Simulation summary

DFT-r2SCAN gives the Nb$_4$V$_2$Mo$_3$(11$\bar{2}$0) surface in P$\bar{3}$m1 (film thickness 9.0 Å) (remark: doubtful) a DOS near E$_F$ (about ±0.2 eV) of 1.067 states/eV per atom.
SCAN0 predicts that Sb substituting for Bi in LuBiO3 in R3c (25% Sb) has a theoretical largest energy gap near the Fermi level of 5.266 eV and a theoretical energy of the lowest unoccupied state relative to the highest occupied state of 5.266 eV.
DFT-r2SCAN gives the Y$_2$CuAs$_2$(11$\bar{2}$0) surface in P6$_3$/mmc (film thickness 4.1 Å) a DOS near E$_F$ (about ±0.2 eV) of 0.534 states/eV per atom.
vdW-DF-cx gives Ge incorporated on the N sublattice (site 5 of 7) in In$_6$AlN$_7$ in R3m (3.57% Ge substitution) (remark: doubtful: the moment doesn't fit the electron count, so bands are partly filled on this k-mesh) a theoretical energy of the lowest unoccupied state relative to the highest occupied state of 0.000 eV.
DFT-PBEsol gives RuNi$_4$Ga$_5$ in P4/mmm a volume per atom of 12.2 Å³/atom.
DFT-HSE06 predicts that Re substituting for Sb (next to 6 Se) in Sb2Se2Te in R3m (25% Re) has a theoretical energy of the lowest unoccupied state relative to the highest occupied state of 0.000 eV.
DFT-r2SCAN predicts that Cd incorporated on the Al sublattice (site 1 of 2) in RuNiCu$_2$Al$_4$ in Amm2 (1 in every 16 substituted) has an a-axis length of 3.036 angstrom, a cell length b of 5.776 angstrom, a lattice parameter c of 11.75 angstrom, an average of the 14 shortest interatomic distances from the doping site of 2.784 angstrom and a relative change in volume per atom of 1.577 %.
DFT-PBEsol predicts that V12AuGa3 in Pmmm has a DOS near E$_F$ (about ±0.4 eV) of 1.378 states/eV per atom.
DFT-HSE06 gives Cu$_2$NiSiO$_5$ in C2/m a theoretical largest energy gap near the Fermi level of 3.058 eV, a theoretical energy of the lowest unoccupied state relative to the highest occupied state of 3.058 eV and a largest local spin magnetic moment μ$_{spin}$ of 1.753 μB.
LDA+U gives an atomically thin sheet of CdI2-type CoBr$_2$ (layer number N = 1) a magnetic moment per atom of 1.00 μB per atom.
DFT-HSE06 predicts that the TiTa$_2$NbMo$_4$(11$\bar{2}$0) surface in R$\bar{3}$m (film thickness 6.8 Å) (remark: doubtful: it includes the strain energy of another functional's geometry) has a surface formation energy of 2.84 J m⁻².
rev-vdW-DF2 gives the Rb$_2$AgNbS$_4$(010) surface in Fddd (film thickness 6.8 Å) a conduction band minimum below the vacuum level of 2.84 eV.
DFT-r2SCAN gives Mn incorporated on the Si sublattice in beta-NaFeO2-type MgSiN$_2$ (1 in every 8 substituted) an energy of substitution of 3.69 eV.
DFT-PBEsol gives Te substituting for Cl in Ba2NCl in R-3m (1 in 7) a total spin magnetic moment of the cell of 1 μB and a largest local spin magnetic moment μ$_{spin}$ of 0.138 μB.
DFT-PBEsol gives K$_2$MgSnTe$_4$ in I$\bar{4}$2m a m$_e$* of 0.32 m0.
PET-MAD-S 1.6 (machine-learned potential) gives InPd$_4$Bi$_2$Sb in Imm2 a ΔE$_f$ of -0.38 eV per atom.
DFT-HSE06 gives InAl$_2$GaP$_3$As in Pm a bulk modulus K of 79 GPa.
r2SCAN+SOC gives the ZrIn$_2$Ga(100) surface in I4/mmm (film thickness 6.1 Å) a DOS near E$_F$ (about ±0.2 eV) of 0.592 states/eV per atom.
DFT-PBEsol gives O substituting for S (site 2 of 2) in Ge3STe2 in P1 (1 in 8) an a-axis length of 4.208 angstrom, a cell length b of 7.044 angstrom, a lattice parameter c of 10.59 angstrom, an average of the 3 shortest interatomic distances from the doping site of 2.019 angstrom and a relative change in volume per atom of -0.259 %.
r2SCAN-L predicts that the CaNi$_4$Sb$_2$(100) surface in P4$_2$/mnm (film thickness 11.3 Å) has an electron work function of 3.79 eV.
optB86b-vdW gives a neutral Ti monovacancy in Zr$_3$TiAs$_4$ in P3m1 (32-atom host supercell) a DOS near E$_F$ (about ±0.4 eV) of 0.449 states/eV per atom.
DFT-PBEsol predicts that Zn incorporated on the Cu sublattice in CuAu-ordered CuAlS$_2$ (1 in every 16 substituted) (remark: doubtful) has an energy of substitution of 1.01 eV.
DFT-PBEsol predicts that MgYPd$_5$As$_2$ in P4/mmm has a Θ$_D$ (elastic) of 250.1 K.
optB88-vdW predicts that Pb$_4$SnSeTe$_4$ in R$\bar{3}$m (remark: doubtful) has a m$_e$* of 0.13 m0.